* ZrNi₂Hg₃ [P6/mmm, no. 191]: DFT (r2SCAN) (remark: without LO-TO splitting) maximum zone-center phonon frequency (no LO-TO splitting) 260 cm⁻¹
* LuZnPO [R3̄m, no. 166]: DFT (PBEsol) (remark: without LO-TO splitting) maximum zone-center phonon frequency (no LO-TO splitting) 479 cm⁻¹
* BeSnGe₂P₄ [I4̄, no. 82]: MACE-MPA-0 (machine-learned potential) (remark: without LO-TO splitting) maximum zone-center phonon frequency (no LO-TO splitting) 509 cm⁻¹
* Sn₂HfGeN₄ [Cm, no. 8]: DFT (PBEsol) (remark: without LO-TO splitting) maximum zone-center phonon frequency (no LO-TO splitting) 777 cm⁻¹
* Na2ZrCl6 [R-3]: r²SCAN+D3(BJ) (remark: without LO-TO splitting) maximum zone-center phonon frequency (no LO-TO splitting) 318 cm⁻¹
* K₃VS₂Se₂ [Cmm2, no. 35]: SevenNet-0 (machine-learned potential) (remark: without LO-TO splitting) maximum zone-center phonon frequency (no LO-TO splitting) 428 cm⁻¹
* La₂YScO₆ [P6̄m2, no. 187]: DFT (r2SCAN) (remark: without LO-TO splitting) maximum zone-center phonon frequency (no LO-TO splitting) 647 cm⁻¹
* Hg₃SeTe₂ [I4̄m2, no. 119], uniaxial strain ∥ [100]: -2.25%, transverse dimensions constant: PET-OMAD-S (machine-learned potential) (remark: without LO-TO splitting) maximum zone-center phonon frequency (no LO-TO splitting) 153 cm⁻¹
* magnesium hexafluorogermanate (MgGeF₆) [Fm3̄m, no. 225]: DFT (r2SCAN) (remark: without LO-TO splitting) maximum zone-center phonon frequency (no LO-TO splitting) 705 cm⁻¹
* Zn5S4Te [I-4m2]: DFT (r2SCAN) (remark: without LO-TO splitting) maximum zone-center phonon frequency (no LO-TO splitting) 321 cm⁻¹
* monoclinic Cu₂SiS₃ [Cc, no. 9], +3% biaxial strain in (001), no Poisson relaxation: DFT (r2SCAN) (remark: without LO-TO splitting) maximum zone-center phonon frequency (no LO-TO splitting) 520 cm⁻¹
* BiAsSe₃ [R3m, no. 160], at 3 gigapascals: rVV10 (remark: without LO-TO splitting) maximum zone-center phonon frequency (no LO-TO splitting) 209 cm⁻¹